Hf2Ni2GeSi3 (space group Pm) / SevenNet-l3i5 (machine-learned potential) (remark: doubtful: it relaxed to a cell whose proportions differ from the given one's by over 8%; without LO-TO splitting) / highest phonon wavenumber at q = 0 (without LO–TO splitting) 375 1/cm
Zr5HfN6 (space group Cm) / PBEsol / mean density of states in a window of roughly ±0.4 eV centred on E_F 0.257 states/eV per atom
Nb4CN3 (space group Pmm2), at 6 GPa / PBE / mean density of states in a window of roughly ±0.2 eV centred on E_F 0.382 states/eV per atom
SnSi4C5 (space group Imm2), +1% biaxial strain in (001), no Poisson relaxation / mBJ (remark: doubtful) / CBM effective mass 0.33 m₀
In2TeSe (space group P63mc) / HSE06@PBE / theoretical lowest direct bandgap 0.676 eV
Mn2SSe (space group R-3m), (0001) in-plane biaxial strain of +4.5% / PBE / theoretical lowest direct bandgap 1.086 eV
ZrNbN2 (space group P4/mmm), +1% biaxial strain in the (001) plane / PBE / mean density of states in a window of roughly ±0.2 eV centred on E_F 0.468 states/eV per atom / E(ε) − E(0) 4.043 meV atom⁻¹ / average in-plane stress (tensile positive) 5.739 GPa
AlSc2N3 (space group P-3m1) / LDA / theoretical electronic band gap 0.2 eV